{"compound": "bcc metallic lithium", "method": "PBEsol", "unit-cell edge length a [Å]": 3.444, "ρ [g/cc]": 0.564, "nearest-neighbor distance averaged over all atoms [Å]": 2.982, "mean bond length at the Li site for 8-fold coordination [Å]": 2.982, "lab value": "a = 3.509 Å (bcc, 293 K), density 0.534 g/cm³ (specific gravity)"}